Simulation summary

Cs2HfSe2S (Cmcm) by r²SCAN => net magnetic moment μ 0.0 Bohr magnetons per atom
Mn₂O₅P (C2/c) by r2SCAN+U+rVV10 => net magnetic moment μ 0.0 Bohr magnetons per atom
RuCa₂H₄ (Cmcm) by r2SCANh => net magnetic moment μ 0.0 Bohr magnetons per atom
MgTmLa₂ (P4/mmm) by PBE (remark: 4f moments left out) => net magnetic moment μ 0.0 Bohr magnetons per atom
FeF₃ (P6₃/mcm) by r2SCAN+U (remark: the magnetic order is undecided) => net magnetic moment μ 1.2 Bohr magnetons per atom
PbCaSr (Pnma) by HSE06 => net magnetic moment μ 0.0 Bohr magnetons per atom
Lu₂Pm₄O₉ (C2/m) by r²SCAN (remark: 4f moments left out) => net magnetic moment μ 0.0 Bohr magnetons per atom
PdFr₂Cl₄ (I4/mmm) by HSEsol => net magnetic moment μ 0.0 Bohr magnetons per atom
AlFeSrO₄ (P6₃) by r2SCAN+U => net magnetic moment μ 0.0 Bohr magnetons per atom
UCs₂O₄ (I4/mmm) by r²SCAN => net magnetic moment μ 0.0 Bohr magnetons per atom
IrV₅Si₂ (C2) by r²SCAN => net magnetic moment μ 0.0 Bohr magnetons per atom
MnCrO4 (P1) by r2SCAN+U (remark: the magnetic order is undecided) => net magnetic moment μ 0.8 Bohr magnetons per atom [experimental value: Mn0.5Cr0.5O2 (alloy, orthorhombically distorted rutile, CaCl2 type, Pnnm): saturation moment per atom 0.107 μB]
CaPb(CO3)2 (R-3) by r2SCAN+rVV10 => net magnetic moment μ 0.0 Bohr magnetons per atom
CdRa₂As₂ (Pnma) by r2SCAN+rVV10 => net magnetic moment μ 0.0 Bohr magnetons per atom
SrCa2Br6 (Pbca) by r2SCAN+rVV10 => net magnetic moment μ 0.0 Bohr magnetons per atom
LuOBr (Pmmn) by r2SCAN+rVV10 => net magnetic moment μ 0.0 Bohr magnetons per atom
Pt₂CaB₂ (Fddd) by PBE => net magnetic moment μ 0.0 Bohr magnetons per atom
SnAg₂Te₃ (Cc) by HSE06 => net magnetic moment μ 0.0 Bohr magnetons per atom
ZrFe₃Sr₄O₁₂ (R-3) by r2SCAN+U => net magnetic moment μ 0.6 Bohr magnetons per atom
PtOsW (Pnma) by r²SCAN => net magnetic moment μ 0.0 Bohr magnetons per atom
MoGd₂O₆ (P-1) by PBE => net magnetic moment μ 0.0 Bohr magnetons per atom
Fe₅TiSi₂ (P4/mmm) by r²SCAN (remark: the magnetic order is undecided) => net magnetic moment μ 0.5 Bohr magnetons per atom
Ga₃Sc₃Fe₂S₁₂ (P6₃) by r²SCAN => net magnetic moment μ 0.0 Bohr magnetons per atom
ZnLaGe (P6₃/mmc) by r²SCAN => net magnetic moment μ 0.0 Bohr magnetons per atom
CuMnO₅P (C2/c) by r²SCAN => net magnetic moment μ 0.4 Bohr magnetons per atom
La2CuMnO6 (I4/m) by r²SCAN => net magnetic moment μ 0.0 Bohr magnetons per atom
BNI (Aem2) by rev-vdW-DF2 => net magnetic moment μ 0.0 Bohr magnetons per atom
Hf2GeSb3 (P-4m2) by r²SCAN => net magnetic moment μ 0.0 Bohr magnetons per atom
VBaLiO₄ (I-4) by r2SCAN+rVV10 => net magnetic moment μ 0.0 Bohr magnetons per atom
MgCs₂GeF₆ (Fm-3m) by r2SCAN+rVV10 => net magnetic moment μ 0.0 Bohr magnetons per atom
Ga₄Mn (Im-3m) by r²SCAN => net magnetic moment μ 0.0 Bohr magnetons per atom
KF2 (I4/mmm) by r²SCAN (remark: the magnetic order is undecided) => net magnetic moment μ 0.3 Bohr magnetons per atom